Calculated properties

We ran Boltzmann equation in r2SCAN on AgHg2InTe4 in I-42m (remark: without scattering by electrons) and found that its ratio of maximum to minimum directional lattice thermal conductivity at 300 K from the Boltzmann transport equation with the r2SCAN functional is 1.08, its lowest directional κL at 300 K (r2SCAN, phonon BTE) is 0.78 W/(m·K) and its directionally averaged lattice thermal conductivity κL at 300 K from the r2SCAN phonon BTE is 0.82 W/(m·K).
We ran DFT (r2SCAN) on Ba7In3O2 in Cmmm and found that its ratio of the two largest principal plasma energies (smaller/larger) is 1, its solar absorptance αs (flat surface) is 52 %, its visible light transmission (VLT) at 10 nm film thickness is 35 %, its localised surface plasmon Q factor (−ε1/ε2) for 633 nm light is 0.04, its power reflection coefficient at 633 nm is 49 % and its ΔR between polarizations at 633 nm is 4 points.
We ran DFT (r2SCAN) on WMn2B4 in Immm and found that its E_f is -0.39 eV/atom.
We ran r2SCAN+rVV10 on CuIn5Se4S4 in P-42m and found that its D_calc is 4.93 g/cc, its energy relative to the most stable decomposition products is 38 meV atom⁻¹ and its atomization energy per atom is 3.53 eV/atom.
We ran PBEsol, with HSE06's band energies on RbNbO3 in P4mm and found that its relative contribution of acoustic phonons to the resistivity for conduction electrons, to the nearest 5 per cent is 5 %, its electron momentum relaxation time is 7 fs, its electron mobility along the highest-mobility axis (full matrix elements) is 36 cm2/V·s, its n-type Seebeck coefficient magnitude predicted by that model for 10¹⁸ carriers/cm³ is 490 μV/K, its HSE06 electron DOS effective mass is 1.72 m_e and its basal-plane electron mobility (tetragonal, trigonal or hexagonal crystal) is 36 cm2/V·s.
We ran DFT (r2SCAN) on a (0001)-oriented surface of molybdenum dinitride (MoN2) in P-6m2 and found that its workfunction is 6.73 eV.
When Rb5TbO4 in Pmmn is calculated with PBEsol, with the gap widened to HSE06's (remark: 4f levels left out), the electronic dielectric constant with a scissor shift to the HSE06 band gap is 2.8 and the static permittivity εs (HSE06-corrected band gap) is 7.9.
We ran DFT (r2SCAN) on RbCo3O6 in C2/m and found that its site magnetic moment (max.) is 0.90 μB, its magnetization is 0.00 T and its energy change from FM to the most stable non-FM ordering is -25 meV per magnetic atom.
We ran DFT (r2SCAN) on PdPtSi2 in P21/m and found that its E_f is -0.61 eV/atom.
When Y12Ni6Cd in Im-3 is calculated with DFT (r2SCAN) (remark: the magnetic order is undecided), the magnetization M is 0.10 μB per atom.
We ran r2SCAN+rVV10 on the Y3BeGe2 (101) surface in Pnma and found that its workfunction is 2.92 eV.
Experimentally, As2Te3 (C2/m) has a band gap of 1.0 eV (298 K). We ran hybrid DFT (HSE06) on beta′-As2Te3 in P21/m and found that its theoretical energy band gap is 0.62 eV.
We ran r2SCAN+rVV10 on Y5AuSe4 in I4/m and found that its rigidity modulus is 45 GPa and its modulus of elasticity in tension is 113 GPa.
When BeZnGe2As4 in I-4 is calculated with DFT (r2SCAN), the bulk elastic modulus is 73 GPa.
We ran DFT (r2SCAN) on CuHg2BS4 in I-4 and found that its phonon thermal conductivity κph in the direction where it is highest, from the Boltzmann equation with r2SCAN at 300 K is 0.87 W/(m·K).
We ran hybrid DFT (HSE06) on CaMg3GeN4 in I41/a and found that its V/N is 12.7 Å3/atom.
We ran DFT (r2SCAN) on MoGeSi in P4/nmm and found that its Drude plasma frequency calculated with r2SCAN is 2.53 eV, its electrical resistivity of a square nanowire 8 nm wide at 300 K (r2SCAN) is 35.9 μΩ-cm, its phonon contribution to the resistivity at 77 K (Ziman formula, r2SCAN meta-GGA) is 1.46 μΩ-cm, its Drude mean free time of electrons at 300 K from the r2SCAN functional is 49.5 fs, its temperature coefficient of resistivity (TCR) due to electron-phonon scattering at 300 K, calculated with r2SCAN is 0.405 % per K and its maximum-to-minimum directional resistivity ratio is 1.51.
When KPb4Se5 in I4/m is calculated with DFT (r2SCAN), the V/N is 29.5 Å3/atom.
We ran DFT (r2SCAN) on ScTi3N4 in Cmmm and found that its E_f is -2.00 eV/atom.
We ran DFT-PBEsol on stannite-type Cu2ZnGeTe4 (wavelength: 250, thickness: 10) and found that its power reflection coefficient at 250 nm is 42 %, its localised surface plasmon Q factor (−ε1/ε2) for 250 nm light is 0.039, its CIELAB lightness is 67, its red–green coordinate a* is -3, its yellowness (b*) is -1 and its C* (CIE L*C*h) is 3.
When SrGa4O7 in C2/c is calculated with HSE06, with r2SCAN's spin-orbit correction, the theoretical energy gap of the photodiode's absorbing layer is 4.35 eV.
We ran DFT (r2SCAN) on Tb4GeTe3 in Cmmm and found that its ratio of the two largest principal plasma energies (smaller/larger) is 0.94, its solar absorptance αs (flat surface) is 61 %, its visible light transmission (VLT) at 10 nm film thickness is 49 %, its localised surface plasmon Q factor (−ε1/ε2) for 300 nm light is 0.00, its power reflection coefficient at 300 nm is 33 % and its ΔR between polarizations at 300 nm is 2 points.
When LaCuO3 in R-3c is calculated with DFT (r2SCAN), the site magnetic moment (max.) is 0.71 μB, the magnetization is 0.00 T and the energy change from FM to the most stable non-FM ordering is -90 meV per magnetic atom.
We ran Meep, on r2SCAN+rVV10 on In4Sb3As in P-43m and found that its wire-grid polarisation extinction ratio for 193 nm light is 10.1 dB and its WGP transmission T (λ = 193 nm) is 28 %.
We ran DFT (r2SCAN) on CaCd2P2 in P-3m1 and found that its magnetization M is 0.00 μB per atom.
When Ni3Ga7 in Im-3m is calculated with DFT (r2SCAN), the E_f is -0.31 eV/atom.
When CuCd(AsO4)(OH) in Pnma is calculated with r2SCAN+U, the site magnetic moment (max.) is 0.74 μB, the magnetization is 0.00 T and the energy change from FM to the most stable non-FM ordering is -1 meV per magnetic atom.
When the (02-21) surface of Sc2RuZn3 in R-3m is calculated with DFT (r2SCAN), the surface energy γ is 1.52 J/m^2.
We ran DFT (r2SCAN) on Lu2NS in P63/mmc and found that its r2SCAN logarithmically averaged phonon energy ħω_log is 22.6 meV, its r2SCAN London penetration depth λL in the clean limit is 59 nm, its ξ_clean (r²SCAN) is 196 nm, its superconducting gap variation over the Fermi surface (r2SCAN) is 52 % and its λ⟨ω²⟩ (r2SCAN) is 530 meV².
When Th2TlH4 in I4/mcm is calculated with r2SCAN+rVV10, the V/N is 14.1 Å3/atom.
We ran r2SCAN+rVV10 on Rb2Mg2Te3 in Pnma and found that its magnetization M is 0.00 μB per atom.
We ran r2SCAN+rVV10 on the (102) surface of Ag2GaAlS4 in I-4 and found that its surface energy γ is 0.70 J/m^2.